DFT results

- a-InGaZnO$_4$ at a low density of 5.24 g/cm³, O atom (neighbours Ga at 1.82 Å (which has 3 O), Ga at 1.94 Å (5 O), In at 2.08 Å (6 O); 2.68 Å from the defect) at interstitial H (charge -1; as H on metal; nearest metals Ga at 1.6 Å, Zn at 1.7 Å, In at 3.3 Å, Ga at 3.4 Å and In at 3.4 Å): HSE06 on r2SCAN geometries (remark: such values missed their lab check; a learned potential made the glass; usually not the lowest form at this charge) quadrupole coupling C_Q of ¹⁷O 4.26 MHz, field-gradient asymmetry η 0.79